Simulation summary

Measurements on BaTiO3 (P4mm) find a band gap of 3.3 eV (n-type). Within PBEsol, Cl substituting for O (next to 2 Ti) in BaTiO3 (space group Amm2) (8.33% Cl) is found to have a computed widest DOS gap near the Fermi level EF of 1.849 eV and a computed HOMO-LUMO energy gap ΔEHL of 0.000 eV.
Fe2Ni3 (space group Immm) was studied in PET-OMat-S (machine-learned potential), where its Hill shear modulus equals 81.81 GPa, its VRH Young's modulus equals 213.6 GPa, its νH equals 0.305, its aggregate compressional wave velocity VP equals 5.835 km s⁻¹, its shear sound speed (polycrystalline) equals 3.088 km s⁻¹ and its Debye temperature from elastic wave velocities equals 460.1 K.
Within CHGNet 0.3.0 (machine-learned potential), the (11-20) face of rhombohedral BaCaF4 (space group R-3m) (8.4 Å thick film) is found to have a specific surface energy of 0.34 J m-2.
Within PET-MAD-S 1.6 (machine-learned potential), monoclinic GeS2Se2Sn (space group Pm) (remark: doubtful: it includes the strain energy of another functional's geometry) is found to have an E_form of -0.30 eV/atom.
Within HSE06, the (11-20) face of trigonal Hg2MgS2Se (space group P3m1) (8.4 Å thick film) is found to have a VBM depth below vacuum of 6.30 eV.
Within LDA, WMoSTe3 (space group C2/m) is found to have an E_form of -0.39 eV/atom.
The neutral point defect Se_Te (site 2 of 3) in trigonal SeTe3V2 (space group P3m1) (24-atom host supercell) was studied in PBE+D3(BJ), where its average outward relaxation of the first-neighbor shell around the defect equals -0.060 Å and its maximum host-atom displacement Δr_max equals 0.060 Å.
Within PBE, beta-Ga2O3 (space group C2/m) is found to have a mean Ga–neighbor distance (4 nearest neighbors) of 1.930 Å.
Within PBEsol, the point defect N_P in tetragonal Al2AsP (space group P-4m2) (substituted fraction x = 1/8) is found to have a lattice constant a of 3.891 Å, a c-axis lattice parameter of 5.503 Å, an average distance from the dopant site to its 4 nearest neighbors of 1.997 Å and a per-atom volume change ΔV/V0 of -4.046 %.
Within PBE+D3(BJ), the point defect Ta_Zr in trigonal S2SnTe2Zr (space group P3m1) (substituted fraction x = 1/4) is found to have a substitution energy of 2.08 eV.
In substituting for Ge (4-fold site) in Sn3Ge3N8 (space group R-3m) (1 in 6) was studied in PBEsol (remark: doubtful), where its total spin moment ms of the cell equals 0.937 Bohr magnetons.
Within LDA, a 2D sheet of monoclinic SSeW (space group Cm) (2 layers thick) (remark: doubtful) is found to have a VBM depth below vacuum of 5.29 eV.